{"formula": "neutral Ti atom interacting with a neutral Mo atom in vacuum", "case": "lowest-energy state found, with respect to the isolated atoms", "xc": "scalar-relativistic LDA", "remark": "not checked against measurements", "interaction energy at a separation of 0.25 Å [eV]": 9575.4, "interaction energy at a separation of 0.3 Å [eV]": 6367.7, "interaction energy at a separation of 0.35 Å [eV]": 4286.2, "interaction energy at a separation of 0.4 Å [eV]": 2967.5, "interaction energy at a separation of 0.45 Å [eV]": 2129.2, "interaction energy at a separation of 0.5 Å [eV]": 1563.2}
{"formula": "neutral Ti atom interacting with a neutral V atom in vacuum", "case": "lowest-energy state found, with respect to the isolated atoms", "xc": "scalar-relativistic PBE0", "remark": "not checked against measurements", "interaction energy at a separation of 0.5 Å [eV]": 967.0, "interaction energy at a separation of 0.6 Å [eV]": 530.1, "interaction energy at a separation of 0.7 Å [eV]": 284.2, "interaction energy at a separation of 0.8 Å [eV]": 161.9, "interaction energy at a separation of 0.9 Å [eV]": 96.96, "interaction energy at a separation of 1 Å [eV]": 57.32}
{"formula": "neutral O atom interacting with a neutral Ni atom in vacuum", "case": "lowest-energy state found, with respect to the isolated atoms", "xc": "scalar-relativistic Hartree-Fock", "remark": "not checked against measurements", "interaction energy at a separation of 0.4 Å [eV]": 885.2, "interaction energy at a separation of 0.45 Å [eV]": 611.5, "interaction energy at a separation of 0.5 Å [eV]": 428.8, "interaction energy at a separation of 0.6 Å [eV]": 223.1, "interaction energy at a separation of 0.7 Å [eV]": 125.4, "interaction energy at a separation of 0.8 Å [eV]": 74.45}
{"formula": "neutral Kr atom interacting with a neutral Ru atom in vacuum", "case": "lowest-energy state found, with respect to the isolated atoms", "xc": "scalar-relativistic CCSD(T)", "remark": "not checked against measurements", "interaction energy at a separation of 0.45 Å [eV]": 3302.0, "interaction energy at a separation of 0.5 Å [eV]": 2350.7, "interaction energy at a separation of 0.6 Å [eV]": 1286.0, "interaction energy at a separation of 0.7 Å [eV]": 767.2, "interaction energy at a separation of 0.8 Å [eV]": 478.4, "interaction energy at a separation of 0.9 Å [eV]": 301.9}
{"formula": "neutral O atom interacting with a neutral Zr atom in vacuum", "case": "lowest-energy state found, with respect to the isolated atoms", "xc": "scalar-relativistic Hartree-Fock", "remark": "not checked against measurements", "interaction energy at a separation of 0.15 Å [eV]": 10539.5, "interaction energy at a separation of 0.2 Å [eV]": 6197.2, "interaction energy at a separation of 0.25 Å [eV]": 3940.6, "interaction energy at a separation of 0.3 Å [eV]": 2589.8, "interaction energy at a separation of 0.35 Å [eV]": 1762.0, "interaction energy at a separation of 0.4 Å [eV]": 1240.9}
{"formula": "neutral Cs atom interacting with a neutral Hf atom in vacuum", "case": "lowest-energy state found, with respect to the isolated atoms", "xc": "scalar-relativistic PBE0", "remark": "not checked against measurements; lacks spin-orbit coupling, which matters here", "interaction energy at a separation of 1.2 Å [eV]": 138.5, "interaction energy at a separation of 1.3 Å [eV]": 95.20, "interaction energy at a separation of 1.4 Å [eV]": 65.42, "interaction energy at a separation of 1.5 Å [eV]": 45.22, "interaction energy at a separation of 1.6 Å [eV]": 31.46, "interaction energy at a separation of 1.8 Å [eV]": 15.01}
{"formula": "neutral Zn atom interacting with a neutral Pb atom in vacuum", "case": "lowest-energy state found, with respect to the isolated atoms", "xc": "scalar-relativistic MP2", "remark": "not checked against measurements", "interaction energy at a separation of 0.8 Å [eV]": 531.2, "interaction energy at a separation of 0.9 Å [eV]": 330.7, "interaction energy at a separation of 1 Å [eV]": 208.7}
{"formula": "neutral Ne atom interacting with a neutral Br atom in vacuum", "case": "lowest-energy state found, with respect to the isolated atoms", "xc": "scalar-relativistic r²SCAN", "remark": "not checked against measurements", "interaction energy at a separation of 1 Å [eV]": 56.17, "interaction energy at a separation of 1.1 Å [eV]": 36.33, "interaction energy at a separation of 1.2 Å [eV]": 24.40, "interaction energy at a separation of 1.3 Å [eV]": 16.89, "interaction energy at a separation of 1.4 Å [eV]": 11.87, "interaction energy at a separation of 1.5 Å [eV]": 8.342}
{"formula": "neutral N atom interacting with a neutral Ar atom in vacuum", "case": "lowest-energy state found, with respect to the isolated atoms", "xc": "scalar-relativistic ωB97M-V", "remark": "not checked against measurements", "interaction energy at a separation of 2.4 Å [eV]": 0.397, "interaction energy at a separation of 2.6 Å [eV]": 0.178, "interaction energy at a separation of 2.8 Å [eV]": 0.072, "interaction energy at a separation of 3 Å [eV]": 0.024}
{"formula": "neutral Ca atom interacting with a neutral Tl atom in vacuum", "case": "lowest-energy state found, with respect to the isolated atoms", "xc": "scalar-relativistic ωB97M-V", "remark": "not checked against measurements", "interaction energy at a separation of 0.7 Å [eV]": 737.3, "interaction energy at a separation of 0.8 Å [eV]": 445.4, "interaction energy at a separation of 0.9 Å [eV]": 280.5}
{"formula": "an isolated pair of neutral Cr and As atoms", "case": "lowest electronic state found, relative to the separate atoms", "xc": "scalar-relativistic PBE0", "remark": "not checked against measurements", "interaction energy at a separation of 1.2 Å [eV]": 42.53, "interaction energy at a separation of 1.3 Å [eV]": 27.06, "interaction energy at a separation of 1.4 Å [eV]": 16.95, "interaction energy at a separation of 1.5 Å [eV]": 10.16, "interaction energy at a separation of 1.6 Å [eV]": 5.666, "interaction energy at a separation of 1.8 Å [eV]": 0.847}
{"formula": "an isolated pair of neutral Ca and Cu atoms", "case": "lowest electronic state found, relative to the separate atoms", "xc": "scalar-relativistic PBE0", "remark": "not checked against measurements", "interaction energy at a separation of 1.8 Å [eV]": 1.841, "interaction energy at a separation of 2 Å [eV]": 0.194, "interaction energy at a separation of 2.2 Å [eV]": -0.689}
{"formula": "an isolated pair of neutral N and Br atoms", "case": "lowest electronic state found, relative to the separate atoms", "xc": "scalar-relativistic r²SCAN", "remark": "not checked against measurements", "interaction energy at a separation of 0.125 Å [eV]": 11490.7, "interaction energy at a separation of 0.15 Å [eV]": 8270.6, "interaction energy at a separation of 0.2 Å [eV]": 4751.0, "interaction energy at a separation of 0.25 Å [eV]": 3046.1, "interaction energy at a separation of 0.3 Å [eV]": 2065.1, "interaction energy at a separation of 0.35 Å [eV]": 1412.8}
{"formula": "neutral F atom interacting with a neutral Pb atom in vacuum", "case": "lowest-energy state found, with respect to the isolated atoms", "xc": "scalar-relativistic r²SCAN", "remark": "not checked against measurements; lacks spin-orbit coupling, which matters here", "interaction energy at a separation of 0.9 Å [eV]": 143.1, "interaction energy at a separation of 1 Å [eV]": 89.61, "interaction energy at a separation of 1.1 Å [eV]": 55.68, "interaction energy at a separation of 1.2 Å [eV]": 32.64, "interaction energy at a separation of 1.3 Å [eV]": 17.93, "interaction energy at a separation of 1.4 Å [eV]": 8.673}
{"formula": "an isolated pair of neutral In and Au atoms", "case": "lowest electronic state found, relative to the separate atoms", "xc": "scalar-relativistic MP2", "remark": "not checked against measurements", "interaction energy at a separation of 0.9 Å [eV]": 500.4, "interaction energy at a separation of 1 Å [eV]": 318.6, "interaction energy at a separation of 1.1 Å [eV]": 205.8, "interaction energy at a separation of 1.2 Å [eV]": 134.1, "interaction energy at a separation of 1.3 Å [eV]": 87.68, "interaction energy at a separation of 1.4 Å [eV]": 56.24}
{"formula": "neutral O atom interacting with a neutral Ti atom in vacuum", "case": "lowest-energy state found, with respect to the isolated atoms", "xc": "scalar-relativistic LDA", "remark": "not checked against measurements", "interaction energy at a separation of 0.4 Å [eV]": 780.3, "interaction energy at a separation of 0.45 Å [eV]": 576.3, "interaction energy at a separation of 0.5 Å [eV]": 422.8, "interaction energy at a separation of 0.6 Å [eV]": 223.6, "interaction energy at a separation of 0.7 Å [eV]": 117.8, "interaction energy at a separation of 0.8 Å [eV]": 61.96}